* NbAg2 in P6/mmm, on the lattice of NbCu2: PBEsol elastic constant C13 245.1 GPa, elastic constant C33 734.0 GPa, elastic constant C44 99.73 GPa, Poisson's ratio (Hill average) 0.341, longitudinal speed of sound in a polycrystal 7.075 km/s, transverse speed of sound in a polycrystal 3.472 km/s
* Ta2Ga in I4/mmm: r²SCAN elastic constant C13 119.8 GPa, elastic constant C33 336.1 GPa, elastic constant C44 100.4 GPa, Poisson's ratio (Hill average) 0.315
* trigonal Ca₂CdZnO₂S₂ in No. 156: rVV10 elastic constant C13 47.68 GPa, elastic constant C33 107.4 GPa, elastic constant C44 28.83 GPa, Poisson's ratio (Hill average) 0.307, longitudinal speed of sound in a polycrystal 5.361 km/s, transverse speed of sound in a polycrystal 2.828 km/s
* tetragonal Cs₂PdCdBr₆ in No. 139: PBEsol elastic constant C13 7.31 GPa, elastic constant C33 31.20 GPa, elastic constant C44 5.05 GPa, Poisson's ratio (Hill average) 0.292, longitudinal speed of sound in a polycrystal 2.454 km/s, transverse speed of sound in a polycrystal 1.331 km/s
* tetragonal CdAt₂ in No. 122: r²SCAN elastic constant C13 7.72 GPa, elastic constant C33 13.23 GPa, elastic constant C44 7.69 GPa, Poisson's ratio (Hill average) 0.267, longitudinal speed of sound in a polycrystal 1.484 km/s, transverse speed of sound in a polycrystal 0.837 km/s
* tetragonal HfTiNbGa in No. 99: PBEsol elastic constant C13 102.1 GPa, elastic constant C33 172.5 GPa, elastic constant C44 67.61 GPa, Poisson's ratio (Hill average) 0.339
* rhombohedral Cr₂CdC in No. 160, keeping the Cr₂AlC lattice: r²SCAN elastic constant C13 205.9 GPa, elastic constant C33 477.6 GPa, elastic constant C44 138.6 GPa, Poisson's ratio (Hill average) 0.286, longitudinal speed of sound in a polycrystal 7.426 km/s, transverse speed of sound in a polycrystal 4.064 km/s
* tetragonal Mn₂IrRu₂PtAl₂ in No. 115: r²SCAN elastic constant C13 162.1 GPa, elastic constant C33 327.6 GPa, elastic constant C44 148.2 GPa, largest spin moment on one atom 3.570 μB, Poisson's ratio (Hill average) 0.270, longitudinal speed of sound in a polycrystal 5.717 km/s
* tetragonal NaZn₂AlSe₄ in No. 121: SG4 elastic constant C13 44.28 GPa, elastic constant C33 55.71 GPa, elastic constant C44 20.38 GPa, Poisson's ratio (Hill average) 0.364, longitudinal speed of sound in a polycrystal 4.073 km/s, transverse speed of sound in a polycrystal 1.881 km/s
* Co3Pd5 in P4/mmm: LDA elastic constant C13 189.7 GPa, elastic constant C33 313.3 GPa, elastic constant C44 129.3 GPa, largest spin moment on one atom 1.928 μB, magnetocrystalline anisotropy (positive for an easy axis) -0.058 meV/atom, magnetocrystalline anisotropy per volume (positive for an easy axis) -0.723 MJ/m³
* tetragonal InAsS₄ in No. 82: r²SCAN elastic constant C13 19.04 GPa, elastic constant C33 31.66 GPa, elastic constant C44 18.34 GPa, Poisson's ratio (Hill average) 0.259, longitudinal speed of sound in a polycrystal 3.188 km/s, transverse speed of sound in a polycrystal 1.819 km/s
* tetragonal Al₅AsSb₄ in No. 82: PBEsol elastic constant C13 43.00 GPa, elastic constant C33 85.14 GPa, elastic constant C44 39.16 GPa, Poisson's ratio (Hill average) 0.273, Vickers hardness (empirical estimate) 4.605 GPa, longitudinal speed of sound in a polycrystal 4.854 km/s
* CoPtCu2Al4 in P4mm: r²SCAN (remark: doubtful: it relaxed to a cell whose proportions differ from the given one's by over 8%) elastic constant C13 133.4 GPa, elastic constant C33 224.8 GPa, elastic constant C44 110.4 GPa, largest spin moment on one atom 1.018 μB, orbital moment of the most magnetic element 0.027 μB, Poisson's ratio (Hill average) 0.331
* tetragonal TiFeGa in No. 107, keeping the VFeGa lattice: PBEsol elastic constant C13 212.9 GPa, elastic constant C33 258.4 GPa, elastic constant C44 83.22 GPa, Poisson's ratio (Hill average) 0.360, longitudinal speed of sound in a polycrystal 6.479 km/s, transverse speed of sound in a polycrystal 3.028 km/s
* rhombohedral LaTlS₂ in No. 166, keeping the LaTlSe₂ lattice: optB88-vdW elastic constant C13 12.73 GPa, elastic constant C33 42.81 GPa, elastic constant C44 13.56 GPa, Poisson's ratio (Hill average) 0.232, longitudinal speed of sound in a polycrystal 3.131 km/s, transverse speed of sound in a polycrystal 1.850 km/s
* rhombohedral BaRa₂In₃Si₃H₃ in No. 146: PBEsol elastic constant C13 23.82 GPa, elastic constant C33 52.03 GPa, elastic constant C44 36.56 GPa, Poisson's ratio (Hill average) 0.205, longitudinal speed of sound in a polycrystal 3.826 km/s, transverse speed of sound in a polycrystal 2.329 km/s